First-principles data

rev-vdW-DF2 gives *CH₃CH₂OH → *CH₃CH₂O + *H on Ru(0001) predosed with fluorine to 11.8 atoms nm⁻² (1.02 nm² cell) a breaking O-H bond distance at the TS of 1.57 Å, an imaginary frequency of the transition state (magnitude, rigid slab) of 857 cm⁻¹, a net QTAIM charge on the adsorbate in the transition state of -0.06 e and a zero-point energy correction to the forward activation energy of -0.23 eV. rev-vdW-DF2 gives the decomposition of surface-bound CH₃CH₂OH to surface-bound CH₃CH₂O and hydrogen adatom on Pt(111) a breaking O-H bond distance at the TS of 1.64 Å, an imaginary frequency of the transition state (magnitude, rigid slab) of 416 cm⁻¹, a net QTAIM charge on the adsorbate in the transition state of -0.11 e and a zero-point energy correction to the forward activation energy of -0.17 eV.